- ε-Ag3Sn (Pmmn): DFT (r2SCAN) mean density of states in a window of roughly ±0.2 eV centred on E_F 0.272 states/eV per atom
- trigonal Ba2MgS3 (P-3m1): GLLB-SC directional harmonic mean hole mass ⟨1/m_h*⟩⁻¹ 0.650 m_0